Compound & Space group & Theory & Result \\
\hline
Sc3IrGa2AlGe2 & Amm2 & r²SCAN & field gradient Vzz (Ir) -5.84 ×10²¹ V/m²; field gradient's asymmetry (Ir) 0.13; quadrupole coupling size (Ir) 115 MHz; highest NQR line (Ir) 57.7 MHz \\
EuPt$_{4}$B & P6/mmm & r²SCAN & field gradient Vzz (B) -0.31 ×10²¹ V/m²; quadrupole coupling size (B) 0.303 MHz; highest NQR line (B) 0.152 MHz \\
LaIr$_{3}$Si$_{2}$ & P6/mmm & r²SCAN & field gradient Vzz (Ir) 10.0 ×10²¹ V/m²; field gradient's asymmetry (Ir) 0.62 \\
Ir$_{2}$FeSi & P4/mmm & r²SCAN & field gradient Vzz (Ir) 6.99 ×10²¹ V/m²; field gradient's asymmetry (Ir) 0.00; quadrupole coupling size (Ir) 138 MHz; highest NQR line (Ir) 69.0 MHz \\
Nb₂OsPtSn₂ & I-42d & r²SCAN & field gradient Vzz (Os) 2.42 ×10²¹ V/m²; field gradient's asymmetry (Os) 0.00 \\
Fe$_{5}$Al$_{4}$Si & P4/mmm & r²SCAN & field gradient Vzz (Si) -0.94 ×10²¹ V/m² \\
RbAuSe & Pmma & r2SCAN+rVV10 & field gradient Vzz (Au) -43.6 ×10²¹ V/m²; field gradient's asymmetry (Au) 0.42 \\
LaAuSbS & R$\bar{3}$m & r2SCAN+rVV10 & field gradient Vzz (Au) 19.7 ×10²¹ V/m²; field gradient's asymmetry (Au) 0.00 \\
CaLa$_{2}$YIr & P4/mmm & r²SCAN & field gradient Vzz (La) -6.66 ×10²¹ V/m²; field gradient's asymmetry (La) 0.60 \\
HfZrAu$_{2}$Ge$_{4}$ & P4mm & r²SCAN & field gradient Vzz (Au) 6.74 ×10²¹ V/m²; field gradient's asymmetry (Au) 0.01; quadrupole coupling size (Au) 89.2 MHz; highest NQR line (Au) 44.6 MHz \\
PdPtZn6 & Fmmm & r²SCAN & field gradient Vzz (Pt) -9.22 ×10²¹ V/m²; field gradient's asymmetry (Pt) 0.55 \\
PtAuZn6 & R-3m & r²SCAN & field gradient Vzz (Au) 0.82 ×10²¹ V/m²; field gradient's asymmetry (Au) 0.00; quadrupole coupling size (Au) 10.8 MHz; highest NQR line (Au) 5.40 MHz \\
Rh2PtB2 & Cc & r²SCAN & field gradient Vzz (Pt) -9.70 ×10²¹ V/m²; field gradient's asymmetry (Pt) 0.65 \\
MnAu6Zn12 & R-3 & r²SCAN & field gradient Vzz (Au) 14.8 ×10²¹ V/m²; field gradient's asymmetry (Au) 0.54 \\
Ca$_{2}$Pt$_{2}$Sn$_{3}$ & C2/m & r²SCAN & field gradient Vzz (Pt) 9.34 ×10²¹ V/m²; field gradient's asymmetry (Pt) 0.16 \\
SrIr$_{3}$Cu$_{2}$ & P6/mmm & r²SCAN & field gradient Vzz (Ir) -21.0 ×10²¹ V/m²; field gradient's asymmetry (Ir) 0.22 \\